Calculated properties

When SiH4 on an a-HfO2 slab with a surface density of 6.7 F per nm² (coverage 0.84 per nm², intact) is calculated with RPA@PBEsol//r2SCAN+rVV10 (remark: not checked against measurements; one small patch, and a learned potential made the glass; the surface is metastable, as it has a lower form), the adsorption energy (negative if bound) is -0.34 eV.

When atomic Cl adsorbed on β-Si3N4(0001) with 6.0 Si-H and 6.0 NH per nm² (coverage 0.67 per nm²) is calculated with r2SCAN+rVV10 (remark: not checked against measurements; the gap nearly closes, so it's sensitive to the cell and method), the adsorption energy (negative if bound) is -1.14 eV and the adsorption energy (against half a free Cl2 molecule) is 0.17 eV.

We ran vdW-DF2 on pyrrole adsorbed on bare W(110) (coverage 0.88 per nm², intact) (remark: the same calculation in r2SCAN+rVV10 missed its lab check) and found that its adsorption energy (negative if bound) is -0.91 eV.

When Hf(MeCp)2Me(OMe) adsorbed on TiN(111), with a full layer of O in the places of the next N (coverage 0.68 per nm², intact) is calculated with vdW-DF2 (remark: not checked against measurements; an idealized termination; a bond of the surface opens), the adsorption energy (negative if bound) is -2.10 eV.

We ran rev-vdW-DF2//r2SCAN+rVV10 on HCOOH on Si(111) terminated by one CH3 group per surface Si atom (coverage 0.87 per nm², intact) (remark: not checked against measurements) and found that its adsorption energy (negative if bound) is -0.19 eV.

When adsorbed TiCl4 on Al-terminated Al3Ti(110) is calculated with rev-vdW-DF2 (remark: this method missed its lab check), the adsorption energy (negative if bound) is -2.34 eV and the formation energy (against Ti(s), HCl(g) and H2(g)) is -7.14 eV.

We ran rev-vdW-DF2 on aniline adsorbed on bare Co(0001) (coverage 1.19 per nm², intact) (remark: the same calculation in r2SCAN+rVV10 missed its lab check) and found that its adsorption energy (negative if bound) is -1.86 eV.

We ran RPBE on atomic S adsorbed on Ir(111), with a quarter layer of O in fcc hollows (2×2) (coverage 0.98 per nm²) (remark: not checked against measurements) and found that its adsorption energy (negative if bound) is -4.25 eV.

When EtCpH adsorbed on hydroxylated α-Al2O3(0001), with 15.3 bridging OH per nm² (coverage 0.73 per nm², intact) is calculated with RPBE-D3//r2SCAN+rVV10 (remark: not checked against measurements), the adsorption energy (negative if bound) is -0.79 eV.

When cyclo[C(CH2CH3)CH2CH2CHCHCH] adsorbed on Mo(110) is calculated with rev-vdW-DF2 (remark: this method missed its lab check), the adsorption energy (negative if bound) is -2.69 eV and the formation energy (against CH4(g) and H2(g)) is 4.93 eV.

When pyridine adsorbed on bare β-Ga2O3(010) (coverage 0.73 per nm², intact) is calculated with RPBE-D3//r2SCAN+rVV10 (remark: the surface is metastable, as it has a lower form), the adsorption energy (negative if bound) is -1.72 eV.

When pyridine adsorbate on a bare Cu(100) slab (coverage 0.99 per nm², intact) is calculated with r2SCAN+rVV10 (remark: this method missed its lab check), the adsorption energy (negative if bound) is -1.21 eV.

We ran r2SCAN+rVV10 on SiH2 adsorbed on bare monoclinic ZrO2(-111) (coverage 0.75 per nm², intact) (remark: not checked against measurements; a bond of the surface opens) and found that its adsorption energy (negative if bound) is -2.26 eV.

We ran rev-vdW-DF2//r2SCAN+rVV10 on SF6/fluorinated rutile-TiO2(110) (F_t 5.2 nm⁻², F_br 5.2 nm⁻²) (coverage 0.87 per nm², intact) (remark: not checked against measurements; depends on the slab's thickness; the surface is metastable, as it has a lower form) and found that its adsorption energy (negative if bound) is -0.17 eV.

When CH2 on H-covered Ru(0001) (θ_H = 1 ML, fcc hollows) (coverage 0.99 per nm², intact) is calculated with r2SCAN+rVV10 (remark: not checked against measurements; a bond of the surface opens), the adsorption energy (negative if bound) is -3.88 eV.

When adsorbed SiCl4 on Si-terminated NbSi2(10-12) is calculated with r2SCAN+rVV10//rev-vdW-DF2 (remark: the same calculation in rev-vdW-DF2 missed its lab check), the adsorption energy (negative if bound) is -0.41 eV and the formation energy (against HCl(g), SiH4(g) and H2(g)) is -3.74 eV.